{"formula": "BaHgGe2O6", "sg": "#14", "xc": "r²SCAN", "formation energy [eV/atom]": -1.8}
{"formula": "RaTiF6", "sg": "F-43m", "xc": "PBEsol", "volume per atom [Å³/atom]": 18}